{"formula": "Bi₂O₂S (bismuth oxysulphide)", "sg": "Pnnm, orthorhombic", "case": "+1.5% equibiaxial strain in (100)", "xc": "HSE", "calculated smallest direct gap [eV]": 2.067}
{"formula": "C₇H₄BrNS", "sg": "P2₁, monoclinic", "case": "P = 1.5 GPa", "xc": "r2SCAN0", "calculated smallest direct gap [eV]": 4.107}